[r2SCAN+U] WNiCu2O5 [P-1, triclinic]: formation energy = -1.3 eV/atom
[r2SCAN+U] MoScO3 [R-3, rhombohedral]: formation energy = -2.9 eV/atom
[r2SCAN+rVV10] NbAsS5 [P-1, triclinic]: formation energy = -0.6 eV/atom
[r2SCAN] CuBa4O4 [I4/mmm, tetragonal], no spin: formation energy = -2.4 eV/atom